With r2SCAN, we obtain for S1 Sc1 Ti1 (space group P4/nmm) a volume dependence of the magnetic moment, ∂ln m/∂ln V of 1.35 and a hydrostatic bulk modulus of 101 GPa.
Calculations on Pb10O4(BO3)3I3 (space group Cc) with r2SCAN yield an electron effective mass m* along a direction tilted 13° from the reciprocal axis a* of 0.67 m0 and an electron effective mass perpendicular to that direction of 0.45 m0.
Calculations on Br4 La4 Os1 (space group C2/c) with r2SCAN+rVV10 yield a calculated spin-orbit-corrected direct band-gap energy of 0.36 eV.
Calculations on Sr3 Zn1 (space group Pnma) with r2SCAN yield a net magnetization of 0.012 T and a spin polarisation P(EF) of -15 %.
With r2SCAN, we obtain for In1 Rh1 Zr1 (space group Pnma) a shortest Zr–Rh bond length of 2.56 Å and a shortest Rh–In bond length of 2.66 Å.
Calculations on Ba2Mg3Ga2 (space group C2/m) with r2SCAN yield a magnetic moment of 0.06 μB per atom.
With r2SCAN, we obtain for Y2RhSn4 (space group Amm2) an average volume of yttrium atoms by Bader partitioning of 17.7 Å^3, an average volume of rhodium atoms by Bader partitioning of 22.9 Å^3 and an average volume of tin atoms by Bader partitioning of 28.7 Å^3.
Calculations on LaCrAsO (space group P4/nmm) with r2SCAN yield an arsenic 4s occupation number per atom of 1.6, an occupied As 4s band centre relative to EF of -10.93 eV, an arsenic 4p occupation number per atom of 3.9, an occupied As 4p band centre relative to EF of -2.88 eV, an oxygen 2p occupation number per atom of 4.7 and an occupied O 2p band centre relative to EF of -3.76 eV.
Calculations on Ti5C4N (space group R-3m) with r2SCAN yield an interband ε2 averaged over 800–2500 nm of 15.
Calculations on ScHf3Pt4 (space group Pm) with r2SCAN yield a L* value of 75, an a* value of -2, a b* value of 2 and a chroma C* of 3.
With r2SCAN+rVV10, we obtain for Al2 Se1 Te2 (space group Imm2) an average volume of aluminum atoms by Bader partitioning of 7.8 Å^3, an average volume of tellurium atoms by Bader partitioning of 46.1 Å^3 and an average volume of selenium atoms by Bader partitioning of 41.0 Å^3.
With r2SCAN, we obtain for Sc5CoAu4 (space group P4/mmm) a scandium 3d occupation number per atom of 1.9, an occupied Sc 3d band centre relative to EF of -2.27 eV, a cobalt 3d occupation number per atom of 7.8, an occupied Co 3d band centre relative to EF of -2.05 eV, a gold 5d occupation number per atom of 9.6 and an occupied Au 5d band centre relative to EF of -5.25 eV.